First-principles data

interstitial H atom in the subsurface layers of the Al/Ni-terminated NiAl(110) slab, H coverage 10.0 atoms/nm² (7 per cell), most weakly bound atom at its most stable subsurface site within 2.15 Å of the surface, the rest staying adsorbed by BEEF-vdW on rescaled rev-vdW-DF2 geometries (remark: the same calculation in rev-vdW-DF2 missed its lab check on pure metals) -> energy relative to H on the surface 0.69 eV
interstitial H in the Rh(111) subsurface, 6 H adatoms per cell (10.6 nm⁻²), the most weakly bound one moved to its preferred site between 2.15 and 4.3 Å deep while the rest remain adsorbed by RPBE on rescaled rev-vdW-DF2 geometries (remark: the same calculation in rev-vdW-DF2 missed its lab check on pure metals) -> energy relative to H on the surface 0.72 eV
interstitial H atom in the subsurface layers of the Al/Sc-terminated Al3Sc(111) slab, H coverage 10.3 atoms/nm² (9 per cell), most weakly bound atom at its most stable subsurface site within 2.15 Å of the surface, the rest staying adsorbed by rev-vdW-DF2 (remark: this method missed its lab check on pure metals) -> energy relative to H on the surface 0.18 eV
interstitial H atom in the subsurface layers of the Al/Rh-terminated RhAl(110) slab, H coverage 10.6 atoms/nm² (8 per cell), most weakly bound atom at its most stable subsurface site within 2.15 Å of the surface, the rest staying adsorbed by r2SCAN+rVV10 on rescaled rev-vdW-DF2 geometries (remark: the same calculation in rev-vdW-DF2 missed its lab check on pure metals) -> energy relative to H on the surface 1.19 eV
interstitially dissolved hydrogen just under the stepped (321) face of molybdenum, 8 H adatoms per cell (14.4 nm⁻²), the most weakly bound one moved to its preferred site between 2.15 and 4.3 Å deep while the rest remain adsorbed by RPBE on rescaled rev-vdW-DF2 geometries (remark: the same calculation in rev-vdW-DF2 missed its lab check on pure metals) -> energy relative to H on the surface 1.01 eV
subsurface interstitial H under the Cu(111) surface, the most weakly bound atom of an adsorbed layer of 9.9 H atoms/nm² (5 per cell), with the others left on the surface, most stable site up to 2.15 Å deep by RPBE on rescaled rev-vdW-DF2 geometries (remark: the same calculation in rev-vdW-DF2 missed its lab check on pure metals) -> energy relative to H on the surface 0.54 eV
interstitial H in the subsurface of Si-terminated IrSi(011), axes b < a < c, the most weakly bound atom of an adsorbed layer of 10.2 H atoms/nm² (8 per cell), with the others left on the surface, most stable site 2.15 to 4.3 Å deep by r2SCAN+rVV10 on rescaled rev-vdW-DF2 geometries (remark: the same calculation in rev-vdW-DF2 missed its lab check on pure metals; a whole plane shifted sideways, so it may depend on the slab's size) -> energy relative to H on the surface 1.50 eV